Crystal  Symmetry  Method  Volume per atom [Å³ per atom]
MgMnO6Sc2  R-3  CHGNet 0.3.0 (machine-learned potential)  11.0
CoNi2Si6  C2/m  MACE-MPA-0 (machine-learned potential)  13.3